Calculations on monoclinic Sr3Al2As3P (C2) with HISS (remark: doubtful: it includes the strain energy of another functional's geometry) yield an enthalpy of mixing ΔH_mix from the C2/c end members Sr3Al2P4 and Sr3Al2As4 of -6.998 meV per atom.